Computed values

Calculations on [Ce(C3H2O4)(OH)(H2O)4]⁺(aq) (pentagonal bipyramidal, singlet, ligand bound by 2 carboxyl O; ligand, in any protonation state: malonate) with B3LYP-D4/C-PCM with 12 explicit outer waters yield a mean coordination bond length ⟨Ce–O(carboxyl)⟩ of 2.311 angstrom, an average Ce–O(hydroxide) bond length of 2.064 angstrom, a mean cerium–oxygen distance for inner-sphere water ligands of 2.488 angstrom, a number of H-bonds donated by the solute to the outer waters of 9 and a nHB accepted from outer-shell waters of 4.